{"compound": "amorphous InGaZnO4 of low density (5.24 g/cm³)", "system": "Zn atom (bonded to 4 O; 3.19 Å from the defect) at interstitial H (charge -1; as H on metal; nearest metals In at 1.8 Å, In at 2.8 Å, Ga at 3.0 Å, Zn at 3.2 Å and In at 3.3 Å)", "method": "HSE06 on r²SCAN geometries", "remark": "such values missed their lab check; a learned potential made the glass; usually not the lowest form at this charge; includes a lasting rearrangement of the glass", "electric quadrupole interaction constant C_Q(⁶⁷Zn) [MHz]": 31.4}
{"compound": "am-SiO₂ with a surface concentration of 4.1 Si-CH₃ moieties per nm²", "system": "C atom (in a molecule with no bond to the surface; bonded to H, O and C) of intact adsorbed benzaldehyde, coverage 0.69 × 10¹⁴ cm⁻²", "method": "r²SCAN on r²SCAN+rVV10 geometries", "remark": "one small patch, and a learned potential made the glass; at best metastable, as a reacted form is lower", "initial-state Bader charge of C (no core hole) [e]": 0.99, "Bader charge of C with the core hole (hole charge included) [e]": -0.12, "increase in the adsorbate's Bader electron population with the core hole (an overestimate of the charge transfer)": 0.09}
{"compound": "amorphous Al2O3 with 7.2 F per nm²", "system": "N atom (bonded to 2 C and Si; one of 2 alike) of intact adsorbed SiH(NMe2)3, coverage 0.90 per nm²", "method": "PBEsol ΔSCF on r²SCAN+rVV10 geometries", "remark": "not checked against measurements; one small patch, and a learned potential made the glass; the surface is metastable, as it has a lower form", "ΔEB(N 1s) relative to gas-phase 3DMAS (N bound to 2 C and Si) [eV]": 1.16}
{"compound": "clean Mo(110)", "system": "ordered monolayer of the phosphonic acid C12H27O3P (R-PO(OH)2 → RPO3* + H2, R = dodecyl), molecular coverage 4.77 nm⁻², 1 per periodic cell", "method": "optB88-vdW on rev-vdW-DF2 geometries", "remark": "not checked against measurements", "ΔE_rxn per molecule (vs uncoated surface + gas, negative if favourable) [eV]": -4.66}
{"compound": "wurtzite GaN", "space_group": "#186", "system": "point defect Nb_{Ga}, defect charge +2, conc. 1E20 cm-3, w/o free-carrier scattering, directional avg.", "method": "HSE06 (partly with r²SCAN force constants) + T-matrix and Boltzmann transport", "remark": "the same calculation in r2SCAN missed its lab check on dopants that give free carriers; the defect's scattering is probably a little low; from a small supercell, whose images affect the defect strongly", "drop in κ_lat at T = 300 K [%]": 35, "excess thermal resistivity at 300 K [m K/kW]": 2.3}
{"compound": "aminated m-HfO₂(001) (3.8 bridging NH₂, 3.8 bridging OH per nm²) with adsorbed O₃", "system": "not dissociated, surface concentration 0.95E14 cm-2", "method": "ωB97M-V//r²SCAN+rVV10", "remark": "not checked against measurements; the surface is metastable, as it has a lower form; at best metastable, as a reacted form is lower in r2SCAN+rVV10; a bond of the surface opens", "E_ads (negative for stable adsorption) [eV]": -1.48}
{"compound": "otherwise H-passivated Si(001)-(2×1) surface", "system": "band of the umbrella of SiH3 bonded to Ge (mixed with the umbrella of SiH3 bonded to Si; one mode per cell) at the reacting site after the step Si2H6(g) → SiH3* + SiH3* (at the two atoms of one dimer (bare Si and bare Ge)), 2.4 nm² supercell", "method": "DFT-PBEsol", "remark": "the product may have lower forms", "harmonic normal-mode frequency [cm⁻¹]": 794}
{"compound": "bare Ru(0001)", "system": "reaction Hf(NO3)4 → Hf(NO3)4* (between the inhibitors) at a full inhibitor layer of acetylacetone (enol) (bound by Hacac → C5H7O2* + ½ H2; 2.5 per nm²), 1.57 nm² cell", "method": "rev-vdW-DF2//r²SCAN+rVV10", "remark": "not checked against measurements; other bonds change too; the inhibitors move aside, over an unknown barrier", "ΔE_rxn (separated reactants → adsorbed products) [eV]": -3.27}